DFT results

Calculations on BiCd₄O(BO₃)₃ in Cm with r²SCAN yield a net magnetic moment μ of 0.00 μB/atom.

Calculations on In₂Te₃ (diindium tritelluride) in P3̄m1 with HSE06+D3 yield a net magnetic moment μ of 0.00 μB/atom.

With r²SCAN, we obtain for Ba₂La₂ZnW₂O₁₂ in R3̄ a net magnetic moment μ of 0.00 μB/atom.

Calculations on Ni₂Pt₇ in P3̄1m with r²SCAN yield a net magnetic moment μ of 0.00 μB/atom.

Calculations on ScPO₄ (scandium orthophosphate) in C222₁ with r²SCAN yield a net magnetic moment μ of 0.00 μB/atom.

With r²SCAN+rVV10, we obtain for BiInS₂ in R3̄m a net magnetic moment μ of 0.00 μB/atom.

With r²SCAN, we obtain for WSi in P213 a net magnetic moment μ of 0.00 μB/atom.

With r²SCAN, we obtain for BaLa₈Ir₅ in I4/m a net magnetic moment μ of 0.00 μB/atom.

With r²SCAN, we obtain for CaPtAl in Pnma a net magnetic moment μ of 0.00 μB/atom.

Calculations on Ni₅GaS in P4/mmm with r²SCAN yield a net magnetic moment μ of 0.00 μB/atom.

Calculations on KNaO in P4/nmm with r²SCAN yield a net magnetic moment μ of 0.00 μB/atom.

With r²SCAN, we obtain for TbPO4 in I41/amd (remark: 4f moments left out) a net magnetic moment μ of 0.00 μB/atom.

With r²SCAN+rVV10, we obtain for ScRh₄In₃ in I4/mmm a net magnetic moment μ of 0.00 μB/atom.

With r²SCAN, we obtain for CdSiN₂ in I4̄2d a net magnetic moment μ of 0.00 μB/atom.

With r²SCAN+U, we obtain for Li₄Ni₃Sn(PO₄)₄ in Pm (remark: the magnetic order is undecided) a net magnetic moment μ of 0.07 μB/atom.

With r²SCAN, we obtain for skutterudite Ge₃Ir₂Se₃ a net magnetic moment μ of 0.00 μB/atom.